PBEsol gives AgCs₂F₄ (space group I4/mmm, no. 139) an enthalpy of formation of -2.10 eV/atom.
r²SCAN+rVV10 gives a neutral vacancy on the nickel sublattice (site 2 of 3) in Ga₆Ni₅ (space group C2/m, no. 12) (nickel-rich, 33 atoms/cell) a formation energy of 0.66 eV.
r2SCAN gives a neutral vacancy on the iodine sublattice (site 1 of 3) in AgNa₄I₅ (space group R3̄m, no. 166) (pure-element reservoirs, 30-atom supercell) a formation energy of 4.01 eV.
r2SCAN predicts that vanadium replacing manganese in Ni₂CoMn (space group P4/mmm, no. 123) (1 of 8 replaced) (remark: doubtful) has a unit-cell parameter a of 3.577 Å, a lattice parameter c of 3.531 Å, a mean distance between the dopant and its 12 nearest neighbours of 2.506 Å and an atomic volume change ΔΩ/Ω_0 of -1.029 %.